Mg4SSe2Te in Fmm2, orthorhombic / DD-r2SCANH / strong optical absorption onset E_onset at 10 μm⁻¹: 5.204 eV / R(589 nm): 12.48 % / RI at 589 nm: 2.093 / k (589 nm): 0.000 / RI at 193 nm: 3.178 / k (193 nm): 1.228
SbOCl in P4/nmm, tetragonal / rev-vdW-DF2 / strong optical absorption onset E_onset at 10 μm⁻¹: 3.304 eV / R(589 nm): 24.11 % / RI at 589 nm: 2.930 / k (589 nm): 0.000 / RI at 193 nm: 1.509 / k (193 nm): 2.218